First-principles data

BaLa$_2$Ta$_2$N$_6$ (103) surface (space group No. 139), outermost layer N, subsurface La and N / r2SCAN meta-GGA / γ$_{surf}$: 1.04 J/m²
Ca$_2$TiO$_4$ (001) surface (space group No. 139), outermost layer O, subsurface Ca / r2SCAN meta-GGA / γ$_{surf}$: 1.04 J/m²